At the HSE06+rVV10 on r2SCAN+rVV10 geometries level, one Ni atom on free-standing graphene with a 21.8° tilt boundary of pentagons and heptagons (remark: the same calculation in r2SCAN+rVV10 missed its lab check) shows an adsorption energy at the most stable site, relative to the isolated atom (positive = bound) of 0.82 eV, a penetration transition-state energy vs. free atom of 3.42 eV, an energy change from an adatom on the pristine sheet to the most stable site of -0.25 eV and an energy change from an adatom on the pristine sheet to the transition state for crossing the sheet of 3.99 eV.